Simulation summary

* Ca₂AgNpO₆ (C2/m): r2SCAN shifted to the HSE06 gap static refractive index n(0) 2.35, high-frequency dielectric constant ε∞ 5.54, refractive index at a wavelength of 589 nm 2.21, birefringence Δn at long wavelengths 0.491, Δn(589 nm) 0.695, threshold energy for direct absorption of 1 per micrometer 1.88 eV
* P (P-3m1): r2SCAN+rVV10 shifted to the HSE06 gap static refractive index n(0) 2.98, high-frequency dielectric constant ε∞ 8.88, refractive index at a wavelength of 589 nm 3.30, birefringence Δn at long wavelengths 0.660, Δn(589 nm) 0.792, threshold energy for direct absorption of 1 per micrometer 2.46 eV [measured: P (black phosphorus, Cmce): size of the birefringence 0.245 (at 520 nm); P (white, I-43m): refractive index 2.144 (at 589 nm, 298 K)]
* Fr₂PtPo₂ (Immm): r2SCAN shifted to the HSE06 gap + spin-orbit coupling static refractive index n(0) 2.89, high-frequency dielectric constant ε∞ 8.36, refractive index at a wavelength of 589 nm 3.20, birefringence Δn at long wavelengths 0.950, Δn(589 nm) 1.274, threshold energy for direct absorption of 1 per micrometer 1.41 eV
* BiInF₄ (I4₁/amd): r2SCAN shifted to the HSE06 gap static refractive index n(0) 1.96, high-frequency dielectric constant ε∞ 3.84, refractive index at a wavelength of 589 nm 2.05, birefringence Δn at long wavelengths 0.020, Δn(589 nm) 0.035, V-number 13
* BaMn(CO3)F2 (P63/m): r2SCAN+U shifted to the HSE06 gap static refractive index n(0) 1.66, high-frequency dielectric constant ε∞ 2.76, refractive index at a wavelength of 589 nm 1.68, birefringence Δn at long wavelengths 0.097, Δn(589 nm) 0.102, V-number 65
* PON₉ (P2₁/c): r2SCAN+rVV10 shifted to the HSE06 gap static refractive index n(0) 1.81, high-frequency dielectric constant ε∞ 3.27, refractive index at a wavelength of 589 nm 1.85, birefringence Δn at long wavelengths 0.317, Δn(589 nm) 0.346, V-number 29
* AcWN₃ (R3c): r2SCAN shifted to the HSE06 gap static refractive index n(0) 3.12, high-frequency dielectric constant ε∞ 9.75, refractive index at a wavelength of 589 nm 3.51, birefringence Δn at long wavelengths 0.332, Δn(589 nm) 0.457, threshold energy for direct absorption of 1 per micrometer 2.62 eV
* TlCaP3O9 (P-6c2): r2SCAN shifted to the HSE06 gap static refractive index n(0) 1.63, high-frequency dielectric constant ε∞ 2.67, refractive index at a wavelength of 589 nm 1.65, birefringence Δn at long wavelengths 0.026, Δn(589 nm) 0.028, V-number 51
* Sr2HfS4 (P21/m): r2SCAN+rVV10 shifted to the HSE06 gap static refractive index n(0) 2.20, high-frequency dielectric constant ε∞ 4.85, refractive index at a wavelength of 589 nm 2.30, birefringence Δn at long wavelengths 0.058, Δn(589 nm) 0.062, V-number 16
* FePa2S6 (P21/c): r2SCAN shifted to the HSE06 gap static refractive index n(0) 3.64, high-frequency dielectric constant ε∞ 13.2, refractive index at a wavelength of 589 nm 3.69, birefringence Δn at long wavelengths 0.264, Δn(589 nm) 0.510, threshold energy for direct absorption of 1 per micrometer 1.33 eV
* Rb2MnVF6 (Fm-3m): r2SCAN+U shifted to the HSE06 gap static refractive index n(0) 1.53, high-frequency dielectric constant ε∞ 2.34, refractive index at a wavelength of 589 nm 1.54, V-number 60, threshold energy for direct absorption of 1 per micrometer 4.57 eV, computed absorption edge offset above Eg 0.95 eV
* C16H16CdN6O8 (P-1): r2SCAN+rVV10 shifted to the HSE06 gap static refractive index n(0) 1.77, high-frequency dielectric constant ε∞ 3.12, refractive index at a wavelength of 589 nm 1.80, birefringence Δn at long wavelengths 0.236, Δn(589 nm) 0.260, V-number 28
* Rb₄Zr₆CCl₁₈ (C2/m): r2SCAN+rVV10 shifted to the HSE06 gap static refractive index n(0) 2.18, high-frequency dielectric constant ε∞ 4.74, refractive index at a wavelength of 589 nm 2.04, birefringence Δn at long wavelengths 0.010, Δn(589 nm) 0.336, threshold energy for direct absorption of 1 per micrometer 1.90 eV
* Fr₅BrF₄ (C2/m): r2SCAN+rVV10 shifted to the HSE06 gap static refractive index n(0) 1.64, high-frequency dielectric constant ε∞ 2.70, refractive index at a wavelength of 589 nm 1.66, birefringence Δn at long wavelengths 0.014, Δn(589 nm) 0.015, V-number 52
* Ru(NH₃)₄(HSO₃)₂ (P2₁/c): r2SCAN+rVV10 shifted to the HSE06 gap static refractive index n(0) 1.74, high-frequency dielectric constant ε∞ 3.03, refractive index at a wavelength of 589 nm 1.76, birefringence Δn at long wavelengths 0.105, Δn(589 nm) 0.117, V-number 46
* Ce₂N₂S (P3̄m1): r2SCAN shifted to the HSE06 gap static refractive index n(0) 3.09, high-frequency dielectric constant ε∞ 9.53, refractive index at a wavelength of 589 nm 4.06, birefringence Δn at long wavelengths 0.006, Δn(589 nm) 0.004, threshold energy for direct absorption of 1 per micrometer 2.14 eV